orthorhombic Al₅AsP₂Sb₂ [Imm2], (100) face, t_film = 8.2 Å
functional: PBEsol+D3
E_vac − E_VBM: 5.2 eV